PET-OMAD-S (machine-learned potential) run on As2Cd (I4122) (remark: without LO-TO splitting) finished: highest Γ-point phonon frequency = 247 cm^-1
HSE run on InGa4AsN3Sb (Cm) finished: mean density of states in a window of roughly ±0.4 eV centred on EF = 0.095 states/eV per atom